First-principles data

Calculations on SrRh6B4 (P6/mmm) with r²SCAN yield a states at the Fermi level of 0.28 per eV per atom.
With r2SCAN+rVV10, we obtain for trigonal ordered NiSe0.5S1.5 (P-3m1) an elastic constant (C11) of 202 GPa, an elastic constant (C12) of 66.6 GPa, an elastic constant (C13) of 34.3 GPa, an elastic constant (C33) of 42.4 GPa, an elastic constant (C44) of 16.8 GPa and an elastic constant (C14) of 13.4 GPa.
With r²SCAN, we obtain for V2CSe (P63/mmc) a colour CIELAB (L*) of 71, a colour CIELAB (a*) of 3, a colour CIELAB (b*) of -1 and a colour CIELAB (C*) of 3.
With r²SCAN, we obtain for monoclinic BaTe3O7 (P21/c) an electron mass (along b) of 1.3 m_e, an electron mass (at 4° from c) of 3.7 m_e and an electron mass (at 4° from the normal to the bc plane) of 9.2 m_e.